Calculated properties

DFT (PBEsol) gives ordered In0.5Ga0.5N in P-4m2 (+1% axial strain in the [110] direction) an energy relative to the unstrained cell of 0.498 meV/atom and a uniaxial stress, positive in tension of 1.201 GPa.
DFT (PBE) predicts that ordered In0.75Al0.25N in Pm (-0.75% axial strain in the [010] direction) has a volume of 14 Å³ per atom.
DFT (PBEsol) predicts that BaO6PbSn2 in P4/mmm (shear strain of +2.4% between the [110] and [001] directions) has an energy relative to the unstrained cell of 2.013 meV/atom and a shear stress of 2.072 GPa.
r2SCAN meta-GGA predicts that CrMoN4W2 in P-3m1 (+0.75% axial strain in the [11-20] direction) (remark: doubtful) has a density of states within about 0.2 eV of the Fermi level of 0.423 states/eV per atom.